DFT results

- Cs2TeI6 (Fm-3m): r²SCAN+rVV10 with independent particles and r²SCAN+rVV10's gap, at long wavelengths long-wave birefringence by independent particles 0.000, long-wave refractive index by independent particles 2.61
- SnNbCl7 (Cm): r²SCAN+rVV10 with independent particles and HSE06's gap, at long wavelengths long-wave birefringence by independent particles 0.459, long-wave refractive index by independent particles 2.23
- Sn3S2Br2 (C2/m): r²SCAN+rVV10 with independent particles and HSE06's gap, at long wavelengths long-wave birefringence by independent particles 0.186, long-wave refractive index by independent particles 2.93
- K2PoI6 (Fm-3m): r²SCAN+rVV10 with independent particles and r²SCAN+rVV10's gap, at long wavelengths long-wave birefringence by independent particles 0.000, long-wave refractive index by independent particles 2.48
- As2P2S4 (C2/c): r²SCAN with independent particles and HSE06's gap, at long wavelengths long-wave birefringence by independent particles 0.030, long-wave refractive index by independent particles 2.40